* SrCaCu<sub>2</sub>O<sub>4</sub> [No. 123]: r²SCAN+rVV10 atomic volume 12.2 Å³ per atom
* Li<sub>2</sub>NiVO<sub>4</sub> [No. 8]: DFT-r2SCAN ρ<sub>calc</sub> 4.58 g/cc, energy relative to competing phases 100 meV/atom, E<sub>coh</sub> per atom 5.12 eV per atom